{"formula": "PdAg₂F₆", "sg": "#162", "xc": "PBEsol", "formation energy [eV/atom]": -1.21}
{"formula": "Sc₄GeSe₂O", "sg": "#10", "xc": "HSE06", "formation energy [eV/atom]": -1.73}